Q: What does HSE06 give for Zr8CN in Fm-3m?
A: The Poisson's ratio (Hill average) is 0.275, the longitudinal speed of sound in a polycrystal is 5.973 km/s, the transverse speed of sound in a polycrystal is 3.330 km/s and the elastic Debye temperature is 412.1 K.

Task: estimate the HSE12s result for Mn₂CdGe in I4mm.
Answer: calculated band gap 0.00 eV

Q: What does PBEsol give for PrAuSi in P6₃mc (remark: doubtful: the average over energy may be far from the value at the Fermi level itself, and can even change the other way)?
A: The density of states within about 0.2 eV of the Fermi level is 2.470 states/eV per atom.

Q: What does MACE-MPA-0 (machine-learned potential) give for SnZn₄Te₅ in P3m1?
A: The volume is 32.7 Å³/atom.